{"formula": "ZrS3", "sg": "P21/m", "case": "+6.75% shear strain between [001] and [010]", "xc": "HSE06+D3", "theoretical band gap [eV]": 1.94, "expt.": "unstrained ZrS3 (ZrSe3 type, P21/m): optical gap 2.2 eV (optical absorption)"}
{"formula": "BaTaP2", "sg": "R-3m", "xc": "WC", "theoretical band gap [eV]": 0.00}
{"formula": "GaBPAs", "sg": "Pmm2", "xc": "M06-HF", "theoretical band gap [eV]": 5.04}
{"formula": "Na6CuS4", "sg": "P6_3mc", "xc": "PBEsol+DMFT", "theoretical band gap [eV]": 0.00}
{"formula": "C7H5P", "sg": "Pc", "case": "+1% uniaxial strain along [010], other dimensions held", "xc": "HSE06+D3", "remark": "doubtful: the cell may not be fully relaxed", "theoretical band gap [eV]": 3.79}
{"formula": "D03 Mn3Ga", "case": "(111) biaxial strain, ε = +1%", "xc": "PBEsol+DMFT", "theoretical band gap [eV]": 0.00, "expt.": "unstrained Mn3Ga (tetragonal DO22, I4/mmm): band gap 0 eV (a metal, no gap)"}
{"formula": "SOCl2", "sg": "P2_1/c", "case": "at p = 1 GPa", "xc": "N12", "theoretical band gap [eV]": 3.77}
{"formula": "Mg4SSe2Te", "sg": "I-42m", "xc": "HSE06", "theoretical band gap [eV]": 3.38}